{"formula": "sodium tantalum sulfide (NaTaS5)", "sg": "P21/c", "xc": "r²SCANh", "electronic permittivity": 5.67}
{"formula": "CsSrSiO4H", "sg": "P21", "xc": "r²SCANh", "electronic permittivity": 2.46, "lowest optical vibration at Γ [cm⁻¹]": 31, "highest vibration at Γ, with the longitudinal shift [cm⁻¹]": 2816}
{"formula": "In2SiO5", "sg": "Pnnm", "xc": "PBE0", "electronic permittivity": 2.99, "lowest optical vibration at Γ [cm⁻¹]": 69, "highest vibration at Γ, with the longitudinal shift [cm⁻¹]": 1004}
{"formula": "lead titanium oxide (Pb2Ti3O8)", "sg": "P21/m", "xc": "r²SCANh", "electronic permittivity": 5.24, "lowest optical vibration at Γ [cm⁻¹]": -26, "highest vibration at Γ, with the longitudinal shift [cm⁻¹]": 939}
{"formula": "Mg3ZnTe4", "sg": "P-43m", "xc": "DFT (r2SCAN)", "electronic permittivity": 5.57}
{"formula": "SrSnAs2O8", "sg": "C2/m", "xc": "hybrid DFT (HSE06)", "electronic permittivity": 2.90, "lowest optical vibration at Γ [cm⁻¹]": -23, "highest vibration at Γ, with the longitudinal shift [cm⁻¹]": 975}
{"formula": "scandium titanium oxide (Sc2TiO5)", "sg": "Cmc21", "xc": "r²SCANh", "electronic permittivity": 4.15, "lowest optical vibration at Γ [cm⁻¹]": 116, "highest vibration at Γ, with the longitudinal shift [cm⁻¹]": 873}
{"formula": "Na3AlAs2", "sg": "Ibam", "xc": "HSEsol", "electronic permittivity": 6.45, "lowest optical vibration at Γ [cm⁻¹]": 61, "highest vibration at Γ, with the longitudinal shift [cm⁻¹]": 369}
{"formula": "AlGaCu2Se2S2", "sg": "C2", "xc": "B3LYP", "electronic permittivity": 6.35, "lowest optical vibration at Γ [cm⁻¹]": 69, "highest vibration at Γ, with the longitudinal shift [cm⁻¹]": 429}
{"formula": "ZrMoO5", "sg": "C2/c", "xc": "r²SCANh", "electronic permittivity": 3.57, "lowest optical vibration at Γ [cm⁻¹]": 48, "highest vibration at Γ, with the longitudinal shift [cm⁻¹]": 995}
{"formula": "rubidium oxide (RbO3)", "sg": "P21/c", "xc": "HSE06, on the structure from r²SCAN", "electronic permittivity": 2.33}
{"formula": "In2TeSe", "sg": "R3m", "xc": "HSEsol", "electronic permittivity": 7.68, "lowest optical vibration at Γ [cm⁻¹]": 38, "highest vibration at Γ, with the longitudinal shift [cm⁻¹]": 218}